Simulation summary

| Compound | Symmetry | Functional | Remark | Result |
|---|---|---|---|---|
| LiZrRhSi | #216 | MS2 | - | hole mass (harmonic mean over directions) 0.938 m_e |
| InSiS$_{3}$ | #162 | HSE06+D3(BJ) | - | hole mass (harmonic mean over directions) 1.230 m_e; shear modulus (Hill average) 23.68 GPa; Young's modulus (Hill average) 59.74 GPa; elastic constant C11 137.2 GPa; elastic constant C12 40.83 GPa; elastic constant C13 11.02 GPa |
| BaPtSeO6 | P312 | AM05 | doubtful | hole mass (harmonic mean over directions) 5.368 m_e |
| Y$_{3}$TaSe$_{7}$ | #63 | r2SCAN+D3(BJ) | doubtful | hole mass (harmonic mean over directions) 0.710 m_e |
| Rb$_{2}$KTlI$_{4}$ | #10 | LMBJ | doubtful | hole mass (harmonic mean over directions) 2.056 m_e |
| LiInC | #216 | PBEsol+D3(BJ) | doubtful: the gap is so narrow that the bands may be inverted | hole mass (harmonic mean over directions) 0.092 m_e |
| HgSc2SeTe3 | #1 | r2SCAN | - | hole mass (harmonic mean over directions) 1.668 m_e |
| Ca$_{2}$ZrTiO$_{6}$ | #12 | r2SCAN+D3(BJ)-ATM | doubtful | hole mass (harmonic mean over directions) 2.131 m_e |
| MnGaP$_{2}$O$_{8}$ | #5 | r2SCAN+rVV10 | doubtful | hole mass (harmonic mean over directions) 3.420 m_e |
| Tl2BaCd2O4 | C2/m | PBEsol | - | hole mass (harmonic mean over directions) 0.798 m_e; shear modulus (Hill average) 19.10 GPa; Young's modulus (Hill average) 48.63 GPa; Poisson's ratio (Hill average) 0.274; longitudinal speed of sound in a polycrystal 2.785 km/s |
| BaSr$_{2}$W$_{2}$O$_{9}$ | #160 | r2SCAN | doubtful | hole mass (harmonic mean over directions) 1.578 m_e |
| Ca2HgO2Cl2 | C2/m | PBEsol | - | hole mass (harmonic mean over directions) 2.136 m_e; shear modulus (Hill average) 19.54 GPa; Young's modulus (Hill average) 51.64 GPa; Poisson's ratio (Hill average) 0.322; longitudinal speed of sound in a polycrystal 4.063 km/s |
| Ge$_{3}$S$_{2}$Se | #63 | optB88-vdW | - | hole mass (harmonic mean over directions) 0.141 m_e |
| Sc$_{4}$Al$_{3}$N$_{7}$ | #166 | vdW-DF2 | - | hole mass (harmonic mean over directions) 0.467 m_e |
| Fr$_{2}$TlInBr$_{6}$ | #225 | r2SCAN+SOC | - | hole mass (harmonic mean over directions) 0.611 m_e |
| CaCoS$_{2}$O$_{8}$ | #12 | r2SCAN+rVV10 | doubtful | hole mass (harmonic mean over directions) 8.904 m_e |